DFT results

crystal, space group, method, remark, E_f [eV atom⁻¹], experiment
trigonal Co6Pd, "P-3m1, #164", HSE, doubtful, -0.18, -
monoclinic Al5TaZn2, "C2/m, #12", GGA-PBEsol, -, -0.08, -
tetragonal Ba4In3MgSr8, "I4mm, #107", HSE, doubtful: it includes the strain energy of another functional's geometry, -0.20, -
tetragonal GeTaV, "P4/nmm, #129", BLYP, doubtful: it includes the strain energy of another functional's geometry, -0.17, -
tetragonal AlCa6Zn, "I4/mmm, #139", SG4, doubtful: it includes the strain energy of another functional's geometry, -0.09, -
tetragonal MoNb8, "I4/mmm, #139", HSE, doubtful: it includes the strain energy of another functional's geometry, -0.02, -
monoclinic S5Se3Sn2TaTi, "Pm, #6", SOGGA, doubtful: it includes the strain energy of another functional's geometry, -0.70, -
hexagonal Bi2O9Si3, "P6_3/m, #176", HSE, doubtful: it includes the strain energy of another functional's geometry, -2.32, -
cubic HfLi4Pb4Rh4Ti3, "P-43m, #215", HSE, -, -0.59, -
orthorhombic Cs4Mg2SiSn, "Amm2, #38", r²SCAN, -, -0.13, -
Rb2Tl3AgO2S, Pmm2, GGA-PBEsol, -, -0.51, -
monoclinic Ge6ScSi6Y3, "Cm, #8", PET-OMat-S (machine-learned potential), -, -0.37, -
tetragonal Cs3RbSb4Sr4, "I4mm, #107", GGA-PBEsol, -, -0.80, -
rhombohedral AsSe3Sn, "R3m, #160", PET-OMat-S (machine-learned potential), doubtful: it includes the strain energy of another functional's geometry, -0.21, -
monoclinic Al2Ga4P3Sb3, "Cm, #8", PET-MAD-S 1.6 (machine-learned potential), -, -0.33, -
Bi2Sb2Ga2Te9, C2/m, r2SCAN+rVV10, -, -0.19, -
monoclinic ordered Zn0.75Hg0.25Se, "Cm, #8", GGA-PBEsol, -, -0.53, -
monoclinic Cl2HfSTe, "Cm, #8", MACE-MPA-0 (machine-learned potential), doubtful: it includes the strain energy of another functional's geometry, -1.27, -
monoclinic BiBrO2Sr, "P2_1/m, #11", DFT-LDA, doubtful: it includes the strain energy of another functional's geometry, -2.25, -
trigonal AgAl6Cu2Ni, "P3m1, #156", GGA-PBEsol, -, -0.25, -
hexagonal CsSe4TlY2, "P-6m2, #187", GGA-PBEsol, -, -1.56, -
hexagonal V2W, "P6_3/mmc, #194", MACE-MPA-0 (machine-learned potential), -, -0.02, -
HP2-silicon disulfide, -, r²SCAN, doubtful: it includes the strain energy of another functional's geometry, -0.76, SiS2 (Ibam): formation enthalpy -250.6 kJ/mol (298 K)
Y4CSeS, Imma, PET-OMAD-S (machine-learned potential), -, -1.30, -